DFT (PBEsol) predicts that Co diffusion along the Σ13 (431)[-111] symmetric tilt grain boundary in fcc Cu (remark: the same calculation in r2SCAN missed its lab check; may depend on the cell's width) has a cobalt interstitial or interstitialcy migration barrier in the [-111] direction of 1.56 eV and a cobalt interstitial or interstitialcy migration barrier in the [2-57] direction of 1.56 eV.